Computed values

[r²SCAN+rVV10] PbCr2O8 (P-3m1): density = 4.83 g/cm³, energy above competing phases = 142 meV/atom, cohesive energy = 4.50 eV/atom
[r²SCAN] NaLiO (P4/nmm): density = 2.57 g/cm³, energy above competing phases = 8 meV/atom, cohesive energy = 3.49 eV/atom
[r²SCAN+rVV10] Na3GdI6 (C2): density = 4.35 g/cm³, energy above competing phases = 8 meV/atom, cohesive energy = 3.15 eV/atom
[r²SCAN+rVV10] NaGeO2(OH) (P21): density = 3.48 g/cm³, cohesive energy = 4.39 eV/atom
[r²SCAN+rVV10] Ta11W3Pt2Se2 (P4mm): density = 16.28 g/cm³, energy above competing phases = 61 meV/atom, cohesive energy = 7.83 eV/atom, states at Fermi level = 0.60 per eV per atom
[r²SCAN] EuAl2H8 (C2/m): density = 2.64 g/cm³, energy above competing phases = 63 meV/atom, cohesive energy = 2.77 eV/atom, states at Fermi level = 0.02 per eV per atom
[r²SCAN] MgHf4S5 (P63/mmc): density = 8.72 g/cm³, energy above competing phases = 62 meV/atom, cohesive energy = 5.82 eV/atom, states at Fermi level = 0.05 per eV per atom
[r²SCAN] Ba2Sr2Cu2Fe2O9 (P4/mmm): density = 5.91 g/cm³, energy above competing phases = 26 meV/atom, cohesive energy = 5.08 eV/atom
[r²SCAN] KBaGeSi3 (P21): density = 3.61 g/cm³, energy above competing phases = 122 meV/atom, cohesive energy = 3.66 eV/atom, states at Fermi level = 0.53 per eV per atom
[r²SCAN] LaLuPt2 (Cmcm): density = 13.05 g/cm³, energy above competing phases = 40 meV/atom, cohesive energy = 6.19 eV/atom, states at Fermi level = 0.46 per eV per atom
[GGA-PBE] MnFeB2 (P21/m): density = 6.74 g/cm³, energy above competing phases = 1 meV/atom, cohesive energy = 5.77 eV/atom, states at Fermi level = 0.47 per eV per atom
[r²SCAN+rVV10] AgAsSe2 (R-3m): density = 6.70 g/cm³, energy above competing phases = 42 meV/atom, cohesive energy = 3.01 eV/atom
[GGA-PBE] half-Heusler MgNiSb (F-43m): density = 6.02 g/cm³, energy above competing phases = -105 meV/atom, cohesive energy = 3.39 eV/atom, states at Fermi level = 0.50 per eV per atom
[r²SCAN] Hf2Cu5In (R-3m): density = 10.97 g/cm³, energy above competing phases = 39 meV/atom, cohesive energy = 4.48 eV/atom, states at Fermi level = 0.35 per eV per atom
[r²SCAN] Na3ScO2(N3)2 (R-3m): density = 2.59 g/cm³, energy above competing phases = 40 meV/atom, cohesive energy = 4.56 eV/atom
[GGA-PBE] RbLu2Br7 (P21/m): density = 4.06 g/cm³, energy above competing phases = 15 meV/atom, cohesive energy = 3.70 eV/atom